Computed values

Q: What does PET-OMAD-S (machine-learned potential) give for cubic perovskite O<sub>3</sub>SrW?
A: The polycrystalline longitudinal sound velocity is 5.807 km s⁻¹, the S-wave velocity of the polycrystalline material is 2.663 km s⁻¹ and the Debye temperature Θ<sub>D</sub> from the average sound velocity is 384.7 K.

Q: What does DFT (PBEsol) give for cadmium tin arsenide (CdSnAs<sub>2</sub>) (space group R-3m, No. 166)?
A: The polycrystalline longitudinal sound velocity is 3.978 km s⁻¹, the S-wave velocity of the polycrystalline material is 2.028 km s⁻¹ and the Debye temperature Θ<sub>D</sub> from the average sound velocity is 240.2 K.
As measured, CdSnAs2 (I-42d) has a transverse speed of sound of 2.06 km/s and a Debye temperature of 234 K (from data near 4 K, thermal conductivity).